Calculated properties

monoclinic Y5ZrN6 in C2/m, no. 12, (30-1) slab
functional: r2SCAN meta-GGA
E_vac − EF: 1.91 eV

trigonal SnSe2 (0001) on fluorite CaF2 (111)
functional: r2SCAN+rVV10 with HSE06 band edges
band offset VBM(SnSe2) − VBM(CaF2): 2.99 eV
band offset CBM(SnSe2) − CBM(CaF2): -5.24 eV